DFT results

compound, space group, system, method, surface energy per unit area [J m⁻²], experiment
Bi₂S₄Sn, R3̄m, (0001) surface, r2SCAN+rVV10, 0.14, -
beta-Ta, P4₂/mnm, (201) surface, DFT-PBEsol, 2.87, Ta (phase not stated): mean surface energy 2.5 J/m² (at melting point)